Computed values

1. HfZr$_2$N$_3$ in P$\bar{3}$m1, point defect Nb$_{Zr}$, 1 out of 8: PBEsol substitution energy 1.5 eV
2. rock-salt TiN in Fm$\bar{3}$m, point defect W$_{Ti}$, 1 out of 16: LDA (remark: doubtful) substitution energy 3.5 eV
3. Mg4P2Se in P4/mmm, Te substituting for Se, 1 in 4: LDA substitution energy 1.4 eV
4. NaLuS$_2$ in R$\bar{3}$m, point defect As$_{S}$, 1 out of 14: PET-OMat-S (machine-learned potential) substitution energy 3.0 eV
5. TiRuGe in P4/nmm, Si substituting for Ge, 1 in 8: rev-vdW-DF2 (remark: doubtful: it includes the strain energy of another functional's geometry) substitution energy -0.3 eV
6. PdSbSe in P213, P substituting for Se, 1 in 8: PBEsol substitution energy 0.4 eV
7. In$_2$GaP$_3$ in I$\bar{4}$m2, point defect Cd$_{Ga}$, (001) biaxial strain ε$_∥$ = -1% (ordered-cell indexing), 1 of 5 sublattice sites: PBE (remark: doubtful: it includes the strain energy of another functional's geometry) substitution energy 1.3 eV
8. Pd$_4$GeSi$_3$ in R3, point defect Sn$_{Ge}$, 1 out of 4: r2SCAN (remark: doubtful: it includes the strain energy of another functional's geometry) substitution energy 0.2 eV
9. K3BaSe2Cl in P4/mmm, I substituting for Cl, 1 in 4: PET-MAD-S 1.6 (machine-learned potential) substitution energy 1.1 eV
10. TiMoSi in Ima2, point defect Al$_{Si}$, 1 out of 8: PBE substitution energy 1.3 eV
11. TaNbC2 in R-3m, W substituting for Nb, 1 in 7: PET-OMat-S (machine-learned potential) substitution energy 1.6 eV
12. Cd$_2$ZnHgSSe$_3$ in Pm, point defect Sb$_{Se}$ (next to 1 Cd, 2 Hg and 1 Zn), 1 out of 12: r2SCAN (remark: doubtful: it includes the strain energy of another functional's geometry) substitution energy 1.9 eV